Compound; Space group; System; Method; Result
β-Si3N4; -; C_N-O_i pair, charge 0, spin 1/2, on the N site with 3 Si at a mean 1.74 Å, about Cs symmetry, nucleus: Si with 3 N at 1.71 to 1.74 Å and 1 C at 1.85 Å, 2.4 Å from the atom with the most spin; DD-PBE0 on HSE06 geometries; net unpaired spin inside the atomic Voronoi polyhedron 0.003 electrons
diamond cubic Si; Fd-3m; Sb on Si's site next to interstitial C, charge 0, spin 1/2, about Cs symmetry, nucleus: Si with 1 C at 1.77 Å and 2 Si at 2.29 Å, with the most spin; HSE06 hybrid DFT; "net unpaired spin inside the atomic Voronoi polyhedron 0.384 electrons; PAW-sphere s spin population of the atom 0.016 electrons; p-orbital spin population in the atom's PAW sphere 0.127 electrons; d-orbital spin population in the atom's PAW sphere 0.002 electrons"